Li$_{2}$CuBi intermetallic (Fm-3m, #225) by PET-MAD-S 1.6 (machine-learned potential) -> min. optical phonon freq. at Γ (imag. as negative) -36.23 cm^-1